Relaxed structures from a DFT study of Ta on Pt's site at the 1/2⟨110⟩ 60° dislocation in Pt (Fm-3m)

They can include metastable forms and reference structures, such as a clean host or a free molecule. Learned potentials proposed many of the starting structures, and made any amorphous part.

The defect in the dipole's cell (Pt629Ta), relaxed in PBEsol with the first 429 atoms held:
630
Lattice="42.2779 0 -0.6929 1.1936 27.1104 0.6847 0 0 8.3149" pbc="T T T"
Pt 24.826 0.915 -0.37
Pt 19.886 1.14 -0.294
Pt 26.504 3.087 -0.287
Pt 14.929 1.365 -0.198
Pt 28.166 5.28 -0.194
Pt 23.306 5.441 -0.23
Pt 25.012 7.633 -0.173
Pt 39.349 7.726 -0.17
Pt 31.406 2.979 -0.138
Pt 41.211 3.319 -0.053
Pt 33.006 5.25 -0.098
Pt 37.839 5.403 -0.083
Pt 29.799 7.508 -0.136
Pt 34.577 7.553 -0.115
Pt 26.667 9.852 -0.117
Pt 36.293 3.096 -0.031
Pt 23.578 12.271 -0.046
Pt 20.491 14.74 0.061
Pt 22.11 16.962 0.119
Pt 6.497 8.136 0.16
Pt 23.827 19.183 0.162
Pt 19.104 19.406 0.208
Pt 20.867 21.591 0.25
Pt 3.283 10.302 0.276
Pt 22.611 23.738 0.27
Pt 24.325 25.874 0.278
Pt 1.832 7.935 0.397
Pt 19.376 26.111 0.375
Pt 3.902 3.552 0.641
Pt 0.425 5.613 0.55
Pt 2.385 1.282 0.67
Pt 5.384 5.79 0.67
Pt 7.409 1.505 0.841
Pt 27.291 0.828 1.023
Pt 22.359 1.022 1.047
Pt 17.409 1.259 1.143
Pt 24.053 3.176 1.091
Pt 12.444 1.446 1.191
Pt 28.954 3.017 1.151
Pt 19.124 3.394 1.151
Pt 9.064 3.68 1.159
Pt 30.59 5.237 1.244
Pt 25.738 5.352 1.16
Pt 20.866 5.542 1.173
Pt 15.929 5.752 1.247
Pt 27.405 7.556 1.227
Pt 22.625 7.728 1.214
Pt 41.734 7.829 1.162
Pt 33.849 3.011 1.324
Pt 14.135 3.605 1.255
Pt 35.419 5.313 1.308
Pt 40.266 5.507 1.277
Pt 10.762 5.854 1.346
Pt 32.19 7.507 1.269
Pt 36.963 7.631 1.253
Pt 17.899 7.949 1.26
Pt 13.284 8.148 1.343
Pt 29.034 9.793 1.27
Pt 24.306 9.941 1.27
Pt 19.616 10.17 1.302
Pt 25.925 12.167 1.324
Pt 42.171 1.156 1.377
Pt 38.747 3.204 1.353
Pt 8.763 8.133 1.436
Pt 14.958 10.408 1.369
Pt 21.236 12.392 1.36
Pt 16.558 12.638 1.411
Pt 22.828 14.614 1.423
Pt 2.049 26.11 1.411
Pt 7.009 26.345 1.436
Pt 10.299 10.499 1.458
Pt 11.866 12.784 1.473
Pt 18.149 14.861 1.467
Pt 13.451 15.044 1.499
Pt 8.742 15.061 1.545
Pt 19.773 17.083 1.526
Pt 15.062 17.283 1.539
Pt 10.327 17.362 1.539
Pt 7.154 19.589 1.536
Pt 3.893 21.74 1.505
Pt 8.726 21.892 1.52
Pt 5.439 24.047 1.453
Pt 5.625 10.413 1.583
Pt 7.17 12.741 1.56
Pt 4.032 14.919 1.631
Pt 5.595 17.263 1.58
Pt 21.477 19.298 1.577
Pt 16.719 19.502 1.596
Pt 11.931 19.631 1.558
Pt 23.322 21.483 1.603
Pt 13.566 21.857 1.617
Pt 25.098 23.625 1.606
Pt 10.327 24.161 1.561
Pt 4.186 8.041 1.68
Pt 0.937 10.184 1.742
Pt 2.468 12.557 1.679
Pt 18.426 21.693 1.653
Pt 20.14 23.853 1.695
Pt 15.229 24.049 1.711
Pt 21.849 25.993 1.715
Pt 11.971 26.372 1.709
Pt 16.908 26.219 1.792
Pt 2.878 5.714 1.933
Pt 1.406 3.435 2.005
Pt 4.893 1.414 2.082
Pt 6.46 3.672 2.175
Pt 24.826 0.915 2.402
Pt 19.886 1.14 2.478
Pt 9.943 1.492 2.474
Pt 26.504 3.087 2.484
Pt 21.594 3.28 2.498
Pt 23.306 5.441 2.541
Pt 14.929 1.365 2.573
Pt 31.406 2.979 2.634
Pt 16.637 3.508 2.587
Pt 28.166 5.28 2.577
Pt 18.411 5.65 2.59
Pt 8.079 5.824 2.644
Pt 29.799 7.508 2.636
Pt 25.012 7.633 2.599
Pt 39.349 7.726 2.602
Pt 20.252 7.835 2.617
Pt 36.293 3.096 2.741
Pt 41.211 3.319 2.719
Pt 11.615 3.668 2.662
Pt 33.006 5.25 2.674
Pt 37.839 5.403 2.688
Pt 13.394 5.828 2.683
Pt 34.577 7.553 2.657
Pt 15.576 8.061 2.684
Pt 26.667 9.852 2.654
Pt 21.955 10.049 2.667
Pt 17.285 10.295 2.717
Pt 23.578 12.271 2.726
Pt 11.017 8.177 2.773
Pt 12.629 10.482 2.798
Pt 18.898 12.518 2.77
Pt 14.214 12.732 2.826
Pt 20.491 14.74 2.833
Pt 2.986 23.939 2.84
Pt 4.534 26.236 2.789
Pt 6.497 8.136 2.932
Pt 7.97 10.47 2.898
Pt 9.519 12.784 2.899
Pt 15.803 14.967 2.87
Pt 11.096 15.078 2.904
Pt 22.11 16.962 2.891
Pt 17.423 17.193 2.923
Pt 7.96 17.331 2.938
Pt 12.695 17.344 2.923
Pt 23.827 19.183 2.934
Pt 4.767 19.512 2.939
Pt 9.541 19.634 2.925
Pt 6.312 21.83 2.886
Pt 11.142 21.902 2.95
Pt 7.883 24.131 2.87
Pt 9.486 26.403 2.935
Pt 3.283 10.302 3.048
Pt 4.817 12.664 3.001
Pt 6.387 15.004 2.968
Pt 19.104 19.406 2.98
Pt 14.325 19.58 2.967
Pt 20.867 21.591 3.021
Pt 15.994 21.783 3.035
Pt 22.611 23.738 3.042
Pt 12.779 24.121 3.044
Pt 24.325 25.874 3.05
Pt 17.681 23.958 3.103
Pt 19.376 26.111 3.147
Pt 1.832 7.935 3.169
Pt 14.443 26.308 3.173
Pt 0.425 5.613 3.322
Pt 2.385 1.282 3.441
Pt 3.902 3.552 3.412
Pt 5.385 5.79 3.442
Pt 7.409 1.505 3.613
Pt 27.291 0.828 3.794
Pt 22.359 1.022 3.818
Pt 17.409 1.259 3.915
Pt 28.954 3.017 3.923
Pt 24.053 3.176 3.863
Pt 19.124 3.394 3.923
Pt 9.064 3.68 3.931
Pt 25.738 5.352 3.931
Pt 20.866 5.543 3.944
Pt 41.734 7.829 3.933
Pt 12.444 1.446 3.963
Pt 14.135 3.605 4.027
Pt 30.59 5.237 4.016
Pt 40.266 5.507 4.048
Pt 15.929 5.752 4.018
Pt 32.19 7.507 4.04
Pt 27.405 7.556 3.998
Pt 36.963 7.631 4.025
Pt 22.625 7.728 3.986
Pt 17.9 7.949 4.032
Pt 29.034 9.793 4.042
Pt 24.306 9.941 4.042
Pt 42.171 1.156 4.149
Pt 33.849 3.011 4.096
Pt 38.747 3.204 4.125
Pt 35.419 5.313 4.079
Pt 10.763 5.854 4.118
Pt 13.284 8.148 4.114
Pt 19.616 10.17 4.074
Pt 14.958 10.408 4.14
Pt 25.925 12.167 4.095
Pt 21.236 12.392 4.132
Pt 8.763 8.133 4.208
Pt 10.299 10.499 4.23
Pt 16.558 12.638 4.183
Pt 11.866 12.784 4.245
Pt 22.828 14.614 4.195
Pt 18.149 14.861 4.239
Pt 5.439 24.047 4.225
Pt 2.049 26.11 4.182
Pt 7.009 26.345 4.208
Pt 7.17 12.741 4.331
Pt 13.451 15.044 4.271
Pt 8.742 15.061 4.316
Pt 19.773 17.083 4.298
Pt 15.062 17.283 4.311
Pt 10.327 17.362 4.311
Pt 21.477 19.298 4.349
Pt 7.153 19.589 4.308
Pt 11.931 19.631 4.33
Pt 3.893 21.74 4.277
Pt 8.726 21.892 4.292
Pt 10.327 24.161 4.332
Pt 5.625 10.413 4.355
Pt 2.468 12.557 4.45
Pt 4.032 14.919 4.403
Pt 5.595 17.263 4.352
Pt 16.719 19.502 4.367
Pt 23.322 21.483 4.375
Pt 18.426 21.693 4.425
Pt 13.566 21.857 4.389
Pt 25.097 23.625 4.377
Pt 4.186 8.041 4.452
Pt 0.937 10.184 4.514
Pt 20.14 23.853 4.467
Pt 15.229 24.049 4.482
Pt 21.849 25.992 4.487
Pt 11.971 26.372 4.48
Pt 16.908 26.219 4.564
Pt 2.878 5.714 4.705
Pt 1.406 3.435 4.777
Pt 4.894 1.414 4.854
Pt 6.46 3.672 4.947
Pt 24.826 0.915 5.174
Pt 19.886 1.14 5.25
Pt 9.943 1.492 5.246
Pt 14.929 1.365 5.345
Pt 26.504 3.087 5.256
Pt 21.594 3.28 5.27
Pt 28.166 5.28 5.349
Pt 23.306 5.441 5.313
Pt 31.406 2.979 5.406
Pt 16.638 3.508 5.359
Pt 11.615 3.668 5.433
Pt 33.006 5.25 5.445
Pt 18.412 5.65 5.362
Pt 8.079 5.824 5.416
Pt 29.799 7.508 5.408
Pt 25.012 7.633 5.37
Pt 34.577 7.553 5.428
Pt 39.349 7.726 5.373
Pt 20.252 7.835 5.389
Pt 26.667 9.852 5.426
Pt 21.955 10.049 5.439
Pt 36.293 3.096 5.513
Pt 41.211 3.319 5.491
Pt 37.839 5.403 5.46
Pt 13.394 5.828 5.455
Pt 15.576 8.061 5.456
Pt 11.017 8.177 5.545
Pt 17.285 10.295 5.489
Pt 23.578 12.271 5.498
Pt 18.898 12.518 5.542
Pt 12.629 10.482 5.569
Pt 14.214 12.732 5.597
Pt 20.491 14.74 5.604
Pt 15.803 14.967 5.641
Pt 2.986 23.939 5.612
Pt 7.883 24.131 5.642
Pt 4.534 26.236 5.56
Pt 6.497 8.136 5.703
Pt 7.97 10.47 5.67
Pt 9.519 12.784 5.67
Pt 6.387 15.004 5.739
Pt 11.096 15.078 5.675
Pt 22.11 16.962 5.663
Pt 17.423 17.193 5.695
Pt 7.96 17.331 5.71
Pt 12.695 17.344 5.695
Pt 23.827 19.183 5.705
Pt 4.767 19.512 5.711
Pt 9.541 19.634 5.697
Pt 14.325 19.58 5.739
Pt 6.312 21.83 5.658
Pt 11.142 21.902 5.722
Pt 9.486 26.403 5.706
Pt 3.283 10.302 5.819
Pt 4.817 12.664 5.772
Pt 19.104 19.406 5.751
Pt 20.867 21.591 5.793
Pt 15.994 21.783 5.807
Pt 22.61 23.738 5.813
Pt 12.779 24.121 5.815
Pt 24.325 25.874 5.822
Pt 1.832 7.935 5.94
Pt 17.68 23.958 5.875
Pt 19.376 26.111 5.919
Pt 14.443 26.308 5.944
Pt 0.425 5.613 6.093
Pt 2.385 1.282 6.213
Pt 3.902 3.552 6.184
Pt 5.385 5.79 6.213
Pt 7.409 1.505 6.384
Pt 27.291 0.828 6.566
Pt 22.359 1.022 6.59
Pt 24.053 3.176 6.634
Pt 17.409 1.259 6.687
Pt 12.444 1.446 6.735
Pt 28.954 3.017 6.695
Pt 19.124 3.394 6.695
Pt 9.064 3.68 6.702
Pt 25.738 5.352 6.703
Pt 20.866 5.543 6.716
Pt 41.734 7.829 6.705
Pt 14.135 3.605 6.798
Pt 30.59 5.237 6.788
Pt 40.266 5.507 6.82
Pt 15.929 5.752 6.79
Pt 32.19 7.507 6.812
Pt 27.405 7.556 6.77
Pt 36.963 7.631 6.797
Pt 22.625 7.728 6.758
Pt 17.9 7.949 6.803
Pt 29.034 9.793 6.814
Pt 24.306 9.941 6.814
Pt 19.616 10.17 6.846
Pt 42.171 1.156 6.921
Pt 33.849 3.011 6.867
Pt 38.747 3.204 6.897
Pt 35.419 5.313 6.851
Pt 10.762 5.854 6.889
Pt 13.284 8.148 6.886
Pt 14.958 10.408 6.912
Pt 25.925 12.167 6.867
Pt 21.236 12.392 6.904
Pt 8.763 8.133 6.98
Pt 10.299 10.499 7.002
Pt 16.558 12.638 6.954
Pt 11.866 12.784 7.017
Pt 22.828 14.614 6.966
Pt 18.149 14.861 7.011
Pt 13.451 15.044 7.042
Pt 3.893 21.74 7.048
Pt 5.439 24.047 6.996
Pt 2.049 26.11 6.954
Pt 7.009 26.345 6.979
Pt 5.625 10.413 7.126
Pt 7.17 12.741 7.103
Pt 8.742 15.061 7.088
Pt 19.773 17.083 7.07
Pt 5.595 17.263 7.123
Pt 15.062 17.283 7.083
Pt 10.327 17.362 7.083
Pt 21.477 19.298 7.12
Pt 16.719 19.502 7.139
Pt 7.153 19.589 7.08
Pt 11.931 19.631 7.101
Pt 23.322 21.483 7.147
Pt 8.726 21.892 7.063
Pt 25.097 23.625 7.149
Pt 10.327 24.161 7.104
Pt 4.186 8.041 7.224
Pt 2.468 12.557 7.222
Pt 4.032 14.919 7.174
Pt 18.426 21.693 7.196
Pt 13.566 21.857 7.16
Pt 20.14 23.853 7.239
Pt 0.937 10.184 7.286
Pt 15.229 24.049 7.254
Pt 21.849 25.992 7.259
Pt 16.908 26.219 7.336
Pt 11.971 26.372 7.252
Pt 1.406 3.435 7.549
Pt 2.878 5.714 7.477
Pt 4.893 1.414 7.625
Pt 6.46 3.672 7.718
Pt 9.943 1.492 8.018
Pt 21.594 3.28 8.042
Pt 16.637 3.508 8.131
Pt 18.411 5.65 8.134
Pt 11.615 3.668 8.205
Pt 8.079 5.824 8.187
Pt 13.393 5.828 8.227
Pt 20.252 7.835 8.16
Pt 15.576 8.061 8.227
Pt 21.955 10.049 8.211
Pt 11.017 8.177 8.317
Pt 17.285 10.295 8.261
Pt 12.629 10.482 8.341
Pt 18.898 12.518 8.314
Pt 4.533 26.236 8.332
Pt 7.97 10.47 8.442
Pt 14.214 12.732 8.369
Pt 9.519 12.784 8.442
Pt 15.803 14.967 8.413
Pt 11.096 15.078 8.447
Pt 6.312 21.83 8.429
Pt 2.986 23.939 8.384
Pt 7.883 24.131 8.414
Pt 4.817 12.664 8.544
Pt 6.387 15.004 8.511
Pt 17.423 17.193 8.467
Pt 7.96 17.331 8.482
Pt 12.695 17.344 8.467
Pt 4.767 19.512 8.483
Pt 9.541 19.634 8.468
Pt 14.325 19.58 8.511
Pt 11.142 21.902 8.493
Pt 9.485 26.403 8.478
Pt 15.994 21.783 8.578
Pt 17.68 23.958 8.647
Pt 12.779 24.121 8.587
Pt 14.443 26.308 8.716
Pt 29.754 0.777 -0.317
Pt 40.86 10.07 -0.259
Pt 42.397 12.438 -0.328
Pt 36.132 9.885 -0.154
Pt 37.693 12.226 -0.196
Pt 39.26 14.572 -0.233
Pt 31.404 9.775 -0.114
Pt 28.278 12.092 -0.073
Pt 32.99 12.086 -0.113
Pt 34.563 14.437 -0.117
Pt 36.105 16.791 -0.128
Pt 34.732 0.792 -0.049
Pt 39.679 1.023 0.017
Pt 29.866 14.347 -0.039
Pt 25.17 14.496 0.014
Pt 31.439 16.633 -0.011
Pt 33.006 18.985 0.014
Pt 26.772 16.726 0.064
Pt 28.451 18.984 0.103
Pt 30.948 21.268 0.118
Pt 36.106 21.34 0.204
Pt 25.808 21.382 0.182
Pt 27.601 23.531 0.19
Pt 32.643 23.484 0.198
Pt 29.286 25.694 0.239
Pt 34.291 25.683 0.418
Pt 37.77 23.534 0.715
Pt 42.788 23.824 0.788
Pt 39.334 25.834 0.754
Pt 41.302 21.526 0.877
Pt 40.047 12.317 1.129
Pt 41.609 14.692 1.078
Pt 39.947 19.196 1.073
Pt 32.237 0.765 1.183
Pt 38.497 9.962 1.187
Pt 35.341 12.147 1.237
Pt 36.911 14.469 1.224
Pt 38.459 16.816 1.185
Pt 33.77 9.814 1.259
Pt 30.636 12.059 1.296
Pt 32.216 14.357 1.313
Pt 33.766 16.677 1.336
Pt 35.287 19.034 1.313
Pt 37.2 0.894 1.404
Pt 27.516 14.402 1.375
Pt 29.101 16.649 1.414
Pt 24.441 16.837 1.48
Pt 30.71 18.946 1.468
Pt 26.151 19.07 1.521
Pt 28.341 21.305 1.537
Pt 33.548 21.307 1.497
Pt 2.393 19.421 1.597
Pt 30.116 23.475 1.554
Pt 26.804 25.77 1.633
Pt 0.881 17.066 1.699
Pt 35.185 23.522 1.724
Pt 31.774 25.674 1.667
Pt 36.83 25.704 2.047
Pt 41.825 25.975 2.132
Pt 38.806 21.404 2.22
Pt 40.293 23.68 2.189
Pt 42.397 12.437 2.443
Pt 42.315 19.313 2.356
Pt 29.752 0.78 2.455
Pt 40.859 10.068 2.514
Pt 39.259 14.566 2.538
Pt 40.808 16.944 2.476
Pt 36.13 9.877 2.619
Pt 37.697 12.196 2.58
Pt 37.574 19.072 2.61
Pt 34.731 0.792 2.723
Pt 31.404 9.778 2.657
Pt 28.28 12.092 2.698
Pt 32.99 12.083 2.66
Pt 29.865 14.349 2.734
Pt 34.564 14.409 2.659
Pt 36.106 16.741 2.661
Pt 39.676 1.021 2.788
Pt 25.169 14.495 2.786
Pt 31.432 16.632 2.761
Pt 26.768 16.722 2.836
Pt 33.008 18.988 2.786
Pt 28.428 18.983 2.878
Pt 30.935 21.275 2.888
Pt 1.468 21.646 2.922
Pt 3.235 17.173 3.017
Pt 25.806 21.38 2.953
Pt 36.134 21.365 2.976
Pt 27.599 23.53 2.962
Pt 32.635 23.487 2.965
Pt 29.284 25.694 3.011
Pt 1.68 14.811 3.084
Pt 34.288 25.69 3.188
Pt 37.764 23.532 3.49
Pt 39.324 25.827 3.525
Pt 41.309 21.523 3.644
Pt 42.788 23.824 3.56
Pt 41.609 14.692 3.848
Pt 39.935 19.197 3.819
Pt 40.048 12.318 3.902
Pt 32.237 0.764 3.957
Pt 33.769 9.815 4.032
Pt 38.497 9.962 3.964
Pt 35.341 12.147 4.013
Pt 36.911 14.478 3.989
Pt 38.456 16.824 3.959
Pt 30.636 12.06 4.07
Pt 27.516 14.402 4.148
Pt 32.217 14.36 4.087
Pt 33.766 16.689 4.097
Pt 37.2 0.894 4.176
Pt 29.101 16.649 4.189
Pt 30.714 18.944 4.207
Pt 35.27 19.079 4.156
Pt 24.442 16.838 4.252
Pt 26.152 19.071 4.296
Pt 28.337 21.307 4.311
Pt 33.542 21.315 4.262
Pt 30.114 23.475 4.329
Pt 2.393 19.42 4.372
Pt 31.772 25.674 4.436
Pt 26.803 25.77 4.405
Pt 0.879 17.065 4.472
Pt 35.169 23.522 4.496
Pt 36.827 25.701 4.82
Pt 41.827 25.978 4.902
Pt 38.834 21.405 4.991
Pt 40.301 23.684 4.96
Pt 42.293 19.315 5.126
Pt 29.755 0.777 5.228
Pt 42.398 12.438 5.215
Pt 40.808 16.951 5.244
Pt 40.86 10.07 5.286
Pt 39.26 14.574 5.306
Pt 31.404 9.776 5.428
Pt 36.132 9.885 5.392
Pt 32.99 12.087 5.432
Pt 37.692 12.227 5.352
Pt 34.563 14.438 5.433
Pt 36.094 16.802 5.448
Pt 37.578 19.084 5.391
Pt 34.731 0.79 5.494
Pt 28.277 12.092 5.469
Pt 29.866 14.348 5.505
Pt 31.442 16.636 5.534
Pt 39.677 1.023 5.56
Pt 25.17 14.497 5.557
Pt 26.772 16.727 5.608
Pt 28.453 18.986 5.65
Pt 33.004 19 5.576
Pt 30.936 21.269 5.659
Pt 25.806 21.382 5.726
Pt 36.153 21.352 5.733
Pt 1.467 21.642 5.695
Pt 27.6 23.531 5.734
Pt 32.64 23.484 5.738
Pt 3.234 17.172 5.789
Pt 29.286 25.694 5.784
Pt 1.679 14.811 5.856
Pt 34.29 25.682 5.96
Pt 37.78 23.534 6.264
Pt 42.79 23.824 6.331
Pt 39.331 25.833 6.296
Pt 41.306 21.527 6.42
Pt 41.608 14.695 6.62
Pt 39.926 19.203 6.602
Pt 32.239 0.763 6.727
Pt 38.496 9.97 6.733
Pt 40.047 12.322 6.672
Pt 38.474 16.82 6.725
Pt 33.77 9.816 6.803
Pt 30.631 12.051 6.84
Pt 35.34 12.16 6.783
Pt 36.907 14.508 6.762
Pt 37.202 0.895 6.947
Pt 27.516 14.403 6.919
Pt 32.213 14.351 6.856
Pt 33.779 16.734 6.875
Ta 35.29 19.112 6.895
Pt 29.105 16.65 6.958
Pt 24.443 16.838 7.023
Pt 30.728 18.944 6.996
Pt 33.542 21.286 7.035
Pt 26.155 19.072 7.066
Pt 2.388 19.42 7.142
Pt 28.341 21.306 7.082
Pt 30.119 23.473 7.1
Pt 0.879 17.068 7.243
Pt 31.778 25.667 7.209
Pt 26.804 25.77 7.177
Pt 35.188 23.525 7.269
Pt 36.833 25.705 7.592
Pt 40.298 23.683 7.734
Pt 41.828 25.977 7.674
Pt 38.81 21.406 7.77
Pt 42.293 19.316 7.898
Pt 40.81 16.95 8.021
Pt 37.586 19.07 8.137
Pt 1.466 21.643 8.467
Pt 1.679 14.812 8.627
Pt 3.235 17.172 8.559
